## BeZnSe₂ in P3m1
DFT-PBEsol results
density: 4.911 g/cm³
mean distance to the nearest neighbour: 2.284 Å
lattice constant a: 3.798 Å
lattice constant c: 6.290 Å
mean distance from the Be site to its 4 nearest neighbours: 2.278 Å

## TiNbAlC in P3̄m1
DFT (LDA) results
density of states within about 0.2 eV of the Fermi level: 0.310 states/eV per atom